Simulation summary

According to LDA on r2SCAN+rVV10 geometries, a free-standing HfO₂ slab (parent phase: tetragonal P42/nmc, orientation: (112), cation layers: 8) (indexed to lattice parameters 3.6, 3.6 and 5.2 Å, peroxo groups on both faces, from 3 added O per 36 Å² cell on each) (remark: not checked against measurements; the bare film is only metastable; it may have no barrier to the lower form; only metastable) has a ΔE per O added as peroxide (from bare film + O₂, ΔE < 0 favourable) of -0.047 eV.